Calculated properties

According to DFT-PBE, the (100) surface of PbGeSSe (Pmn21) (10.2 Å film) has a surface energy γ of 0.3 J/m².